Q: What does GLLB-SC give for ScAl3N4 [Amm2] (+2% biaxial strain in the (010) plane, other dimensions held)?
A: The calculated minimum vertical band gap is 5.554 eV.